Within r2SCAN on r2SCAN+rVV10 geometries, intact adsorbed SiMe3Cl on bare m-HfO2(001) surface (areal coverage of 0.95 per square nanometer) (remark: the surface is metastable, as it has a lower form; at best metastable, as a reacted form is lower; a bond of the surface opens) is found to have a ΔE_vac relative to the adsorbate-free surface of -1.23 eV.